First-principles data

Task: estimate the r²SCAN result for In$_{2}$Ga$_{5}$Sb$_{7}$ in Cm.
Answer: lattice parameter along the a axis 7.665 Å, unit cell dimension b 4.418 Å and cell length c 25.50 Å